Calculated properties

Calculations on a surface Al atom (bonded to 3 N, and to C of the adsorbate; 1.7 Å below the adsorbate-free surface's top heavy atom) beside intact adsorbed AlMe2Cl on AlN(0001) slab with three F adatoms per four first-layer Al atoms (adsorbed at an areal density of 1.00/nm²) with r2SCAN+rVV10 (remark: the slab has an unscreened polarization field; at best metastable, as a reacted form is lower; a bond of the surface opens) yield a shortest bond length Al-N of 1.88 Å, a longest bond length Al-N of 1.92 Å and a bond length Al-C (to the adsorbate) of 2.10 Å.